Compound & System & Method & Remark & Result \\
\hline
gas-phase reaction AlEt3(NH2Me) → AlEt3 + MeNH2 & - & PBE0-D3(BJ) & this method missed its lab check & bond dissociation enthalpy at 298 K 113.9 kJ/mol; reaction entropy at 298 K and 1 bar 168 J/(mol K) \\
antiparallel bilayer of PtSe2 on GaSe sliding from AbbA BaC to AbbA CbA stacking & anion positions in capital letters, lowest plane first, strained to remove the lattice mismatch & HSE06-D3(BJ) on r2SCAN+rVV10 geometries & not checked against measurements & change in the electrostatic potential step (vacuum above minus below) -69.8 mV; switchable 2D polarization (half the magnitude of the change in the vertical dipole per area) 0.309 pC/m \\
gaseous TiO & name: titanium monoxide & ωB97M-V without VV10//ωB97X-D3(BJ) & - & dipole moment 3.54 D \\
Hf + Pt system (two neutral atoms in free space) & lowest state found, E(AB) − E(A) − E(B) & scalar-relativistic CCSD(T) & not checked against measurements & interaction energy (0.9 Å apart) 473.3 eV; interaction energy (1 Å apart) 282.0 eV \\
adsorbate-free Rh (111) facet & C atom (bonded to H and 2 C, and to Rh of the surface; one of 2 alike) of intact adsorbed MgCp2, surface coverage 1.01 nm⁻² & RPBE ΔSCF on r2SCAN+rVV10 geometries & not checked against measurements; partly dissociated, with a bond stretched by over 18%; at best metastable, as a reacted form is lower & core-level C 1s binding-energy shift (relative to C bonded to H, 2 C and Mg in gaseous MgCp2, after adding the adsorbate-free surface's work function) -0.95 eV \\
freestanding HfO$_2$ membrane with (010) faces and 6 cation layers, derived from the monoclinic P21/c polymorph & H$_2$O coverage of 1 per 26 Å² on each side & r2SCAN+rVV10 & not checked against measurements & energy relative to the bulk monoclinic (P21/c) phase and free H2O at 0 K 228.4 meV per cation \\
4H-carborundum & B–O complex (BC–OC), ground-state configuration in each charge state & r²SCAN & not checked against measurements & relaxation volume (charge 0) 6.4 Å³; slope of the formation energy with tensile biaxial strain in the (001) plane (charge 0) -228 meV/%; slope of the formation energy with tensile strain under uniaxial stress along [100] (charge 0, minimum over orientations) -132 meV/%; slope of the formation energy with tensile strain under uniaxial stress along [100] (charge 0, maximum over orientations) -10 meV/% \\
gamma-zirconium monohydride & r2SCAN-relaxed structure & PBEsol + Boltzmann transport with a constant relaxation time & the same calculation in r2SCAN missed its lab check on Hall coefficients for a constant mean free path; the mean Hall coefficient's sign depends on the scattering that is assumed; so anisotropic that a polycrystal's value can lie far from the mean & ordinary weak-field Hall coefficient at 295 K (negative if electron-like) (field along a) -1.28 ×10⁻¹⁰ m³/C; ordinary weak-field Hall coefficient at 295 K (negative if electron-like) (field along c) 0.541 ×10⁻¹⁰ m³/C; ordinary weak-field Hall coefficient at 295 K (negative if electron-like) (averaged over directions) -0.673 ×10⁻¹⁰ m³/C \\
S-doped Σ3 (112)[1$\bar{1}$0] symmetric tilt grain boundary of fcc Ir & solute concentration per unit boundary area: 1.38 nm⁻² & r²SCAN & this method missed its lab check & segregation energy from its most stable site in bulk Ir (negative if bound) (most stable site) -1.17 eV \\
dissociative attachment process e + TiFCl → F⁻ + TiCl in the gas phase & - & ωB97M-V//ωB97X-D3(BJ) & not checked against measurements & thermochemical threshold energy at 0 K 3.05 eV \\
amorphous In-Ga-Zn oxide (In:Ga:Zn = 1:1:2) & Zn atom (bonded to 4 O; 3.42 Å from the defect) at interstitial H (charge +1; as a hydroxyl; nearest metals Ga at 2.3 Å, Zn at 2.4 Å, Zn at 2.5 Å, Zn at 2.6 Å and In at 3.1 Å) & r²SCAN & not checked against measurements; a learned potential made the glass; without the cell's charged background, about 0.2 eV higher per unit of positive charge; with the core hole its sign may differ & initial-state Zn 1s binding-energy shift (relative to its element's mean in the defect-free film) 0.29 eV; initial-state Zn 1s binding-energy shift (relative to the same atom without the defect) 0.11 eV \\
α-quartz SiO2(10-10) with 7.6 vicinal silanols per nm² & etch step (*O)3Si(OH) + HF(g) → (*O)3SiF + H2O(g) (HF replacing OH, with a neighbouring group of the surface as the proton's relay), cell area 1.31 nm² & HSE06-D3(BJ)//r2SCAN+rVV10 & not checked against measurements & adsorption energy before reaction (negative if bound) -0.64 eV; reaction energy (from the separated reactants to the separated products) 0.01 eV; reaction energy (from the separated reactants to the adsorbed products, before desorption) -0.34 eV; desorption energy of the gaseous product 0.34 eV \\
gaseous Sc(SH) & name: (sulfanyl)scandium & r2SCAN-D4//ωB97X-D3(BJ) & not checked against measurements; a ground state's spin is unsure & vertical ionization energy 6.24 eV; adiabatic ionization energy 6.24 eV; vertical electron affinity 0.89 eV; adiabatic electron affinity 0.95 eV \\
amorphous In-Ga-Zn oxide (In:Ga:Zn = 3:1:2) & O atom (of a hydroxyl; neighbours In at 2.17 Å (which has 6 O), In at 2.27 Å (5 O); H at 0.966 Å; 0.97 Å from the defect) at an O vacancy holding two H (charge +2; as one H on metal and a hydroxyl; the missing O was bonded to 2 In and 1 Ga; nearest metals Ga at 1.8 Å, In at 2.2 Å, In at 2.4 Å, Ga at 3.4 Å and Zn at 3.5 Å) & r²SCAN & not checked against measurements; a learned potential made the glass; without the cell's charged background, about 0.2 eV higher per unit of positive charge; with the core hole its sign may differ & initial-state O 1s binding-energy shift (relative to its element's mean in the defect-free film) 0.61 eV; initial-state O 1s binding-energy shift (relative to the same atom without the defect) 1.32 eV \\
unsupported (0001) slab of corundum-type α-Al$_2$O$_3$ (space group R$\bar{3}$c) containing 8 cation layers & 2 adsorbed HF per face per 20 Å² surface unit cell, indices based on a 4.8 × 4.8 × 13.0 Å unit cell & r2SCAN+rVV10 & not checked against measurements; sensitive to the arrangement of H & spacing between cation layers 1 and 2 (counted from the face with the higher vacuum level) 2.060 Å; spacing between cation layers 2 and 3 (counted from the face with the higher vacuum level) 2.227 Å; spacing between cation layers 3 and 4 (counted from the face with the higher vacuum level) 2.153 Å; spacing between cation layers 4 and 5 (counted from the face with the higher vacuum level) 2.159 Å; spacing between cation layers 5 and 6 (counted from the face with the higher vacuum level) 2.153 Å; spacing between cation layers 6 and 7 (counted from the face with the higher vacuum level) 2.228 Å \\
the reaction AlCpI* → Al(Cp)* + I* on Al-terminated θ-CuAl2(001) & - & rev-vdW-DF2 & this method missed its lab check; the saddle has no imaginary mode on a rigid slab & activation barrier from the adsorbed reactant 0.30 eV \\
clean (001) surface of C54-type TiSi$_2$ & reaction MoO2Br2 → MoOBr2* + O*, surface cell area 1.57 nm² & RPBE//r2SCAN+rVV10 & r2SCAN+rVV10 missed its lab check on barriers; a higher saddle may lie on the way; other bonds change too; the slab has a lower form & transition-state energy (relative to the separated reactants) -3.38 eV \\
unpassivated, adsorbate-free Ge(001) surface, 2×1 & neutral C atom on Ge's site, 1.28 nm² supercell & rev-vdW-DF2//r2SCAN+rVV10 & r2SCAN+rVV10 missed its lab check & segregation energy from the ninth atomic layer to the top atomic layer (negative if favourable) -0.28 eV; segregation energy from the ninth atomic layer to the second atomic layer (negative if favourable) -0.38 eV; segregation energy from the ninth atomic layer to the third atomic layer (between the dimer rows) (negative if favourable) 0.21 eV; segregation energy from the ninth atomic layer to the third atomic layer (under a dimer row) (negative if favourable) -0.60 eV; segregation energy from the ninth atomic layer to the fourth atomic layer (between the dimer rows) (negative if favourable) 0.19 eV; segregation energy from the ninth atomic layer to the fourth atomic layer (under a dimer row) (negative if favourable) -0.46 eV \\
gaseous ZrCl4(AsH3)⁻ & doublet, anion of: (arsine)tetrachlorozirconium & ωB97X-D3(BJ) & - & Hirshfeld charge on the Zr atom 0.28 e; least positive Hirshfeld charge on one Cl atom -0.36 e; most positive Hirshfeld charge on one Cl atom -0.32 e; Hirshfeld charge on the arsine ligand 0.07 e; Hirshfeld spin population on the Zr atom 0.76; lowest Hirshfeld spin population on one Cl atom 0.03 \\
a-InGaZnO (In:Ga:Zn = 2:1:1) with one O atom replaced by F & at an O site with original Zn–O bonds of 1.91 and 1.95 Å and In–O bonds of 2.18 and 2.28 Å & HSE06 (relaxed in HSE06) & a learned potential made the glass; not checked against measurements; one site in one model & reaction energy of filling the O vacancy (negative if favourable) (from ½F2, charge 0 when empty and +1 when filled, Fermi level at the conduction band minimum) -4.72 eV; reaction energy of filling the O vacancy (negative if favourable) (from ½F2, charge +2 when empty and +1 when filled, Fermi level at the conduction band minimum) -4.57 eV \\
a-HfO$_2$ dielectric layer contacted on both sides by TiN(001) & - & r²SCAN & one small model of the interface & number of Bader electrons gained by the electrode per interface area -0.62 per nm² \\
cyclo-CH$_2$CH$_2$CH$_2$CHCH adsorbed on Cu(111) & - & optB88-vdW//rev-vdW-DF2 & the same calculation in rev-vdW-DF2 missed its lab check & adsorption energy (negative if bound) -0.65 eV; formation energy (against CH4(g) and H2(g)) 4.15 eV \\
atomic S adsorbed on bare W(110) & coverage 0.88 per nm² & RPBE & - & shortest bond from adsorbate S to surface W 2.42 Å \\
a-InGaZnO$_4$ (cooling rate 270 K/ps) & O atom (bonded to 1 In, 1 Ga and 1 Zn; 3.66 Å from the defect) at interstitial H (charge +1; as a hydroxyl; nearest metals Zn at 2.3 Å, In at 2.6 Å, Ga at 2.6 Å, Zn at 2.7 Å and In at 3.0 Å) & HSE06 on r2SCAN geometries & such values missed their lab check; a learned potential made the glass & quadrupole coupling C_Q of ¹⁷O 5.54 MHz \\